NbN (space group P-6m2), dissolved Sn, rich limits set by the pure elements or spontaneous vacancies, ignoring other compounds by DFT-r2SCAN (remark: this method missed its lab check; this route is in doubt) → Nb-rich equilibrium activation enthalpy of diffusion via V_N, with its most stable site as the zero of energy 9.06 eV, equilibrium activation energy for diffusion by the N vacancy mechanism, relative to its most stable site (N-rich limit) 17.03 eV
VN (space group P-6m2), iridium impurity atoms dissolved, chemical potentials bounded by the elemental phases or spontaneous vacancy formation, competing compounds not considered by PBEsol on r²SCAN geometries (remark: the same calculation in r2SCAN missed its lab check; may not be converged with the cell's size; this route is in doubt) → equilibrium E_a for N-vacancy-assisted diffusion from the ground-state site, V-rich 5.98 eV, equilibrium activation energy for diffusion by the N vacancy mechanism, relative to its most stable site (N-rich limit) 14.25 eV